Simulation summary

At the PBE level, an Al<sub>5</sub>N<sub>3</sub>As<sub>2</sub>(100) slab (I-4m2, tetragonal) (3.5 Å film) shows a ⟨d<sub>NN</sub>⟩ of 1.996 Å, a slab thickness between the outermost nuclei of 4.163 Å and a shortest interatomic contact of 1.818 Å.

At the PBEsol level, a N-phase sodium niobate(11-20) slab (8.2 Å film) shows a ⟨d<sub>NN</sub>⟩ of 1.948 Å, a slab thickness between the outermost nuclei of 8.711 Å and a shortest interatomic contact of 1.755 Å.

At the PBEsol level, a (111) film of La<sub>2</sub>MnGa<sub>6</sub> (about 10 Å thick (on the ordered crystal's own axes), with Cd for the outermost Ga) shows a ⟨d<sub>NN</sub>⟩ of 2.704 Å, a z<sub>max</sub> − z<sub>min</sub> of the atomic positions of 9.032 Å and a nearest-neighbour distance from a substitution site to the rest of the slab of 2.747 Å.

According to r2SCAN+D3(BJ), a sheet of WMoS3Se (Cm) (2 layers) has a ⟨d<sub>NN</sub>⟩ of 2.422 Å, a z<sub>max</sub> − z<sub>min</sub> of the atomic positions of 9.586 Å and a mean interlayer distance of 6.317 Å.

At the PBEsol level, a VSiC<sub>2</sub>(11-20) slab (P3m1, trigonal) (7.8 Å film) shows a ⟨d<sub>NN</sub>⟩ of 1.854 Å, a slab thickness between the outermost nuclei of 6.418 Å and a shortest interatomic contact of 1.790 Å.

According to PBEsol, an ordered In<sub>0.2</sub>Ga<sub>0.8</sub>As(11-20) slab (R3m, rhombohedral) (8.1 Å film) has a ⟨d<sub>NN</sub>⟩ of 2.454 Å, a slab thickness between the outermost nuclei of 7.144 Å and a shortest interatomic contact of 2.421 Å.

At the PBE level, an ordered ZnS<sub>0.6</sub>Se<sub>0.4</sub>(11-20) slab (R3m, rhombohedral) (3.9 Å film) shows a ⟨d<sub>NN</sub>⟩ of 2.305 Å, a slab thickness between the outermost nuclei of 2.572 Å and a shortest interatomic contact of 2.262 Å.

At the PBE level, a Sb<sub>2</sub>InP<sub>3</sub>(11-20) slab (P-6m2, hexagonal) (7.0 Å film) shows a ⟨d<sub>NN</sub>⟩ of 2.517 Å, a slab thickness between the outermost nuclei of 4.686 Å and a shortest interatomic contact of 2.279 Å.